Computed values

DFT (PBEsol) run on tetragonal ZnP4 in P4_12_12, uniaxial strain ε = -2.4% along [100] (remark: doubtful) finished: conduction-band effective mass = 0.55 m₀